DFT results

AlNbC2 (space group P-6) by r2SCAN -> heat of formation 0.4 eV atom⁻¹